| compound | symmetry | method | remark | magnetic moment [μB per atom] |
|---|---|---|---|---|
| FeCu16Gd7O32 | P2, no. 3 | r2SCAN+U | the magnetic order is undecided | 0.68 |